Calculated properties

Q: What does DFT-PBE give for the (001) surface of rock-salt LuBi [Fm-3m] (12.5 Å film)?
A: The density of states N(E) averaged over approximately E_F ± 0.2 eV is 0.130 states/eV per atom.

Q: What does DFT-r2SCAN give for the (0001) surface of ScCd3 [P63/mmc] (7.2 Å film) (remark: doubtful)?
A: The density of states N(E) averaged over approximately E_F ± 0.2 eV is 0.406 states/eV per atom.